r2SCAN meta-GGA run on LuOF (R-3m) finished: E_form = -4.12 eV/atom
HSE06 hybrid DFT run on Ba2Pb2Ti3O10 (Fmm2) finished: calculated min. direct gap = 3.69 eV
HSE06 hybrid DFT run on tetragonal CdHg2F6 (No. 139) finished: calculated min. direct gap = 3.43 eV
DFT (PBE) run on hexagonal PtNa2 (No. 191) finished: average volume per atom = 19.4 Å^3/atom